Calculated properties

At the r²SCAN+U+rVV10 level, CoTa2O7 [P21/m] shows a density of 7.93 g/cc and an energy relative to competing phases of 115 meV atom⁻¹.
According to r2SCAN meta-GGA, CaMgO2 [No. 59] has a density of 3.46 g/cc, an energy relative to competing phases of 95 meV atom⁻¹ and an energy of cohesion of 5.37 eV per atom.
According to r²SCAN+U, Fe2MoO6 [Pbcn] has a density of 4.50 g/cc.
At the r²SCAN+U level, Li2Al2CrO5 [No. 12] shows a site magnetic moment (max.) of 2.84 μ_B, a μ_0M_s of 0.00 T and an energetic preference for ferromagnetism over the lowest-lying alternative ordering of -568 meV per magnetic atom.